First-principles data

At the rev-vdW-DF2 level, β-tin(II) selenide (+0.8% biaxial strain in the (010) plane) shows a lowest optical-branch frequency at the BZ center (negative for an imaginary mode) of -52.14 cm⁻¹.